Simulation summary

## MoN2Ti (space group P63/mmc), +2% biaxial strain in the (0001) plane
PBE results
electronic DOS in a window of about ±0.2 eV centered on the Fermi energy: 0.631 states/eV per atom